Computed values

Crystal, Case, Functional, Remark, Gallium-69 contact hyperfine constant [MHz], Axial hyperfine coupling constant b of ⁶⁹Ga (with A∥ = a + 2b) [MHz]
α-GaN, "F_N–Va_Ga, charge +1, spin 1, about Cs symmetry, nucleus: Ga with 4 N at 1.93 to 1.94 Å, 1.93 Å from the atom with the most spin, mean of 2 alike", PBEsol on HSE06 geometries, the ground state is unsure; the isotropic part lacks core polarization, -39.4, 1.96